DFT results

[HSE06 ΔSCF on r2SCAN geometries] α-alumina (R-3c, rhombohedral), C interstitial defect (C_{i}), charge +2, atom: Al with 5 O at 1.84 to 2.04 Å and 1 C at 1.98 Å, 2.0 Å from the defect (remark: such values missed their lab check, which had only other elements; metastable, as the same atoms form a lower defect): Al 2p core-level shift relative to the perfect crystal = 0.34 eV
[PBEsol ΔSCF on r2SCAN geometries] wurtzite AlN (P63mc), Ag on Al's site, charge -2, atom: Al with 4 N at 1.80 to 1.91 Å, 3.1 Å from the defect (remark: such values missed their lab check, which had only other elements): Al 2p core-level shift relative to the perfect crystal = -1.17 eV